With LDA, we obtain for rhombohedral YSbO3 (R3m) a bulk modulus of 78 GPa.